## Ag-Al compound AgAl3 [No. 139]
GGA-PBEsol results
resistivity times mean free path, ρλ (in the basal plane): 6.465 10⁻¹⁶ Ω m²
resistivity times mean free path, ρλ (along c): 7.275 10⁻¹⁶ Ω m²

## Ti-Mo-Ni compound Ti2MoNi [No. 123]
GGA-PBEsol results
resistivity times mean free path, ρλ (in the basal plane): 7.759 10⁻¹⁶ Ω m²
resistivity times mean free path, ρλ (along c): 13.85 10⁻¹⁶ Ω m²